With r2SCAN, we obtain for In₂Li₂SiS₆ (#9) a bulk over shear modulus of 1.61, a longitudinal sound speed of 4.20 km/s, a transverse sound speed of 2.45 km/s, a mean sound speed of 2.72 km/s, a Debye temperature of 287 K and a minimum lattice thermal conductivity of 0.64 W/(m K).
Calculations on InAgBaF₆ (#149) with r2SCAN yield a bulk over shear modulus of 4.39, a longitudinal sound speed of 3.71 km/s, a transverse sound speed of 1.55 km/s, a mean sound speed of 1.76 km/s, a Debye temperature of 198 K and a minimum lattice thermal conductivity of 0.54 W/(m K).
With r2SCAN+rVV10, we obtain for ordered BaSe₀.₈S₀.₂ (#71) a bulk over shear modulus of 1.73, a longitudinal sound speed of 3.90 km/s, a transverse sound speed of 2.23 km/s, a mean sound speed of 2.48 km/s, a Debye temperature of 225 K and a minimum lattice thermal conductivity of 0.43 W/(m K).
Calculations on RhPdSr₂N₂ (#47) with r2SCAN (remark: metallic, and in good metals electrons carry most of the heat) yield a bulk over shear modulus of 2.16, a longitudinal sound speed of 5.15 km/s, a transverse sound speed of 2.76 km/s, a mean sound speed of 3.08 km/s, a Debye temperature of 346 K and a minimum lattice thermal conductivity of 0.85 W/(m K).
With r2SCAN, we obtain for TiMn₂Ge (#225) (remark: metallic, and in good metals electrons carry most of the heat) a bulk over shear modulus of 1.79, a longitudinal sound speed of 4.93 km/s, a transverse sound speed of 2.79 km/s, a mean sound speed of 3.10 km/s, a Debye temperature of 383 K and a minimum lattice thermal conductivity of 1.0 W/(m K).
With r2SCAN, we obtain for RuCo₂W (#123) (remark: metallic, and in good metals electrons carry most of the heat) a bulk over shear modulus of 1.63, a longitudinal sound speed of 5.76 km/s, a transverse sound speed of 3.34 km/s, a mean sound speed of 3.71 km/s, a Debye temperature of 476 K and a minimum lattice thermal conductivity of 1.3 W/(m K).
With r2SCAN, we obtain for Zr2GaSi (Amm2) (remark: metallic, and in good metals electrons carry most of the heat) a bulk over shear modulus of 1.53, a longitudinal sound speed of 6.32 km/s, a transverse sound speed of 3.73 km/s, a mean sound speed of 4.14 km/s, a Debye temperature of 466 K and a minimum lattice thermal conductivity of 1.1 W/(m K).
With r2SCAN+U, we obtain for La5CoRe3O16 (P-1) a bulk over shear modulus of 2.53, a longitudinal sound speed of 5.36 km/s, a transverse sound speed of 2.73 km/s, a mean sound speed of 3.05 km/s, a Debye temperature of 387 K and a minimum lattice thermal conductivity of 1.1 W/(m K).
Calculations on MnPt2Te6 (C2/m) with r2SCAN+rVV10 (remark: metallic, and in good metals electrons carry most of the heat) yield a bulk over shear modulus of 2.42, a longitudinal sound speed of 2.61 km/s, a transverse sound speed of 1.35 km/s, a mean sound speed of 1.51 km/s, a Debye temperature of 149 K and a minimum lattice thermal conductivity of 0.33 W/(m K).
With r2SCAN, we obtain for Zn₁₂NbHf₃ (#123) (remark: metallic, and in good metals electrons carry most of the heat) a bulk over shear modulus of 2.42, a longitudinal sound speed of 4.43 km/s, a transverse sound speed of 2.28 km/s, a mean sound speed of 2.56 km/s, a Debye temperature of 304 K and a minimum lattice thermal conductivity of 0.80 W/(m K).
Calculations on VLaSi₃ (#194) with r2SCAN (remark: metallic, and in good metals electrons carry most of the heat) yield a bulk over shear modulus of 1.20, a longitudinal sound speed of 6.43 km/s, a transverse sound speed of 4.04 km/s, a mean sound speed of 4.45 km/s, a Debye temperature of 503 K and a minimum lattice thermal conductivity of 1.2 W/(m K).
Calculations on MnFe2InC (C2/m) with r2SCAN (remark: metallic, and in good metals electrons carry most of the heat) yield a bulk over shear modulus of 1.68, a longitudinal sound speed of 5.67 km/s, a transverse sound speed of 3.27 km/s, a mean sound speed of 3.63 km/s, a Debye temperature of 463 K and a minimum lattice thermal conductivity of 1.3 W/(m K).